At the HSE06 ΔSCF on r2SCAN+rVV10 geometries level, a surface O atom (bonded to Si, and to Ga of the adsorbate; accepting an H bond from O; 0.1 Å below the adsorbate-free surface's top heavy atom) beside reacted Ga(NEt2)3 (turned into C12H31GaN3 (with H from the slab, on O)) on OH-terminated α-cristobalite SiO2(101) bearing 4.9 single Si–OH groups per square nanometer (coverage 0.61 per nm²) (remark: its lab check passed, but had no case like this; other products may be lower) shows a core-level O 1s binding energy (from the vacuum level of the adsorbate-free surface, calibrated to one measured line) of 536.59 eV and a core-level O 1s binding-energy shift (relative to the substrate's own line) of -1.37 eV.

According to DFT (r2SCAN), one impact of a neutral 25 eV Ar atom on fluorinated monoclinic HfO2(-111), with 18.3 F per nm², after adding 3.1 HF per nm² (incident along the normal, aimed at a point 0.1 Å from the highest Hf atom, on a line that passes 0.82 Å from F 1.7 Å above the top and 0.10 Å from Hf at the top, slab at 0 K, at the moment of the greatest force on the projectile) (remark: not checked against measurements; one trajectory, not a mean) has a potential energy (relative to the slab at rest and the projectile far away) of 6.99 eV.